Simulation summary

crystal  space group  system  theory  remark  result
β-trisilicon tetranitride  -  oxygen–germanium complex (O$_{N}$–Ge$_{Si}$), charge 0, spin 1/2, on the N site with 3 Si at a mean 1.73 Å, about Cs symmetry, nucleus: Si with 4 N at 1.71 to 1.74 Å, 2.9 Å from the atom with the most spin, mean of 2 alike  hybrid DFT (HSE06)  this charge is never the stable one  atomic spin population (Voronoi partitioning) 0.001 electrons; s-orbital spin population in the atom's PAW sphere -0.001 electrons; d contribution to the site's PAW-sphere spin magnetisation 0.001 electrons
elemental silicon (Si)  -  silicon–boron complex (Si$_{i}$–B$_{Si}$), charge 0, spin 1/2, about Cs symmetry, nucleus: Si with 4 Si at 2.35 to 2.36 Å, 5.61 Å from the atom with the most spin, mean of 2 alike  r2SCAN on HSE06 geometries  this charge is never the stable one  atomic spin population (Voronoi partitioning) 0.021 electrons
4H-carborundum  -  chromium substituting for silicon (Cr$_{Si}$), 4H polytype, charge 0, spin 1, on the quasi-cubic site of Si, about C3v symmetry, nucleus: Cr with 4 C at 1.94 to 1.97 Å, part of the defect and with the most spin  DD-PBE0 on HSE06 geometries  -  atomic spin population (Voronoi partitioning) 2.121 electrons
baddeleyite-type hafnium(IV) oxide  -  yttrium substituting for hafnium (Y$_{Hf}$), charge 0, spin 1/2, about C1 symmetry, nucleus: Hf with 7 O at 2.05 to 2.25 Å, 3.52 Å from the atom with the most spin  PBEsol on HSE06 geometries  a lower, rearranged state exists  atomic spin population (Voronoi partitioning) -0.003 electrons
alpha-quartz silicon(IV) oxide  P3$_2$21, no. 154  germanium–carbon complex (Ge$_{Si}$–C$_{Si}$), charge +1, spin 1/2, about C1 symmetry, nucleus: Si with 4 O at 1.60 to 1.66 Å, 1.66 Å from the atom with the most spin  hybrid DFT (HSE06)  -  atomic spin population (Voronoi partitioning) -0.003 electrons; s-orbital spin population in the atom's PAW sphere -0.004 electrons; N$_p$↑ − N$_p$↓ in the atom's PAW sphere -0.009 electrons; d contribution to the site's PAW-sphere spin magnetisation 0.003 electrons